Computed values

[r2SCAN] Ga2SiO5 (space group Pnma): formation energy = -2.42 eV/atom
[r²SCAN+U, by a search for non-collinear orders] O7 Ti4 (space group P1): net moment with spins free to turn = 0.00 μB per formula unit